Y<sub>2</sub>TaPO<sub>8</sub> (space group Cm, #8); DFT (PBE); average first-shell bond length around the Y site: 2.374 Å